Within HSE06, CdGa4Sb4Se (space group R3m, No. 160) is found to have a computed band gap of 0.80 eV.
Within r2SCAN, Zr4Zn2O (space group C2/m, No. 12) is found to have a ratio of the second-greatest to the greatest of the three principal plasma energies of 0.58, a share of sunlight that a flat surface absorbs of 46 %, a transmittance of daylight through a film 200 nm thick of 0.00 %, a plasmonic quality −ε1/ε2 at 555 nm of 0.00, a reflectance at 555 nm of 52 % and a contrast of the reflectance between polarisations at 555 nm of 4 points.
Within r2SCAN, Sr3Ga2O6 (space group I4/mmm, No. 139) is found to have a lattice thermal conductivity in its best direction at 300 K by the Boltzmann equation in r2SCAN of 6.20 W/(m K).
Within Boltzmann equation in r2SCAN, NaSn (space group I41/acd, No. 142) is found to have a share of the lattice thermal conductivity that is tunnelling between modes at 300 K by the Boltzmann equation in r2SCAN of 46.08 %, a ratio of the best direction's lattice thermal conductivity to the worst's at 300 K by the Boltzmann equation in r2SCAN of 1.25, a lattice thermal conductivity in its worst direction at 300 K by the Boltzmann equation in r2SCAN of 0.35 W/(m K), a mean width of the phonons, as a share of their frequency, at 300 K by the Boltzmann equation in r2SCAN of 7.17 % and a mean lattice thermal conductivity at 300 K by the Boltzmann equation in r2SCAN of 0.40 W/(m K).
delafossite PdRhO2 (temperature: 300, mass of: Rh, mass: 58.9) was studied in Boltzmann equation in r2SCAN, with Rh's mass set to 58.9, where its mean width of the phonons, as a share of their frequency, at 300 K by the Boltzmann equation in r2SCAN, with one element's mass changed equals 0.48 %, its share of the lattice thermal conductivity that is tunnelling between modes at 300 K by the Boltzmann equation in r2SCAN, with one element's mass changed equals 0.09 %, its share of the heat-carrying phonons' scattering that is by four-phonon collisions at 300 K by the Boltzmann equation in r2SCAN, with one element's mass changed equals 12.1 % and its free path beyond which half of the heat is carried at 300 K by the Boltzmann equation in r2SCAN, with one element's mass changed equals 129.4 nm.
Mg5SeS4 (space group I4/mmm, No. 139) was studied in r2SCAN, where its net moment equals 0.00 μB/atom.
Within Boltzmann equation in PET-MAD, on a structure that the potential relaxed and DFT didn't, La2GeS (space group I41/amd) (temperature: 300) (remark: without scattering by electrons; metallic, and in good metals electrons carry most of the heat; the lattice part leaves out scattering by electrons, so may be too high) is found to have a mean lattice thermal conductivity at 300 K by the Boltzmann equation in a learned potential of 4.49 W/(m K), a lattice thermal conductivity in its best direction at 300 K by the Boltzmann equation in a learned potential of 4.75 W/(m K), a lattice thermal conductivity in its worst direction at 300 K by the Boltzmann equation in a learned potential of 3.99 W/(m K), a ratio of the best direction's lattice thermal conductivity to the worst's at 300 K by the Boltzmann equation in a learned potential of 1.19, a mean lattice thermal conductivity with one isotope of each element at 300 K by the Boltzmann equation in a learned potential of 4.51 W/(m K) and a lattice thermal conductivity along a at 300 K by the Boltzmann equation in a learned potential of 4.75 W/(m K).
LiAg3 (space group I4/mmm) was studied in r2SCAN, where its phonon-limited resistivity at 300 K along the best direction in r2SCAN equals 3.58 μΩ cm.
a (20-21)-oriented YRh3 surface (space group P63/mmc, No. 194) was studied in r2SCAN, where its surface energy equals 2.02 J/m2.
LiTaTeO6 (space group R3, No. 146) was studied in r2SCAN, where its net moment equals 0.00 μB/atom.
tetragonal La2CoO4 (space group I4/mmm, No. 139) was studied in r2SCAN+DMFT at 600 K with no U on the anions, paramagnetic, at long wavelengths, where its long-wave refractive index by DMFT equals 2.31.
Within r2SCAN's bands fitted to HSE06's (with spin-orbit coupling), stannite Cu2HgSiTe4 (temperature: 900, bands: hse06, carriers: electrons, doping: 19) is found to have a band gap of the bands used, in HSE06 with spin-orbit coupling of 0.68 eV.